First-principles data

## YNiSn [P-62m], (10-10) surface, 12.5 Å film
HSE06 hybrid DFT results
work function: 3.20 eV

## MgZrTiO5 [Cmc2_1]
evGW0@r2SCAN results
calculated widest gap near the Fermi level: 6.062 eV
calculated gap between filled and empty levels: 6.062 eV

## SrAuBi [P-6m2]
r2SCAN+D3(BJ)-ATM results
calculated band gap: 0.00 eV

## IrGa4Al [I4/mcm]
GGA-PBEsol results
volume: 16.4 Å³ per atom